Computed values

crystal & space group & system & functional & mean distance to the nearest neighbour [Å] & distance between the film's outermost nuclei [Å] & shortest distance between two atoms [Å] \\
\hline
B2 CoGa(110) surface & Pm-3m & 8.2 Å thin film & PBE & 2.463 & 6.501 & 2.424 \\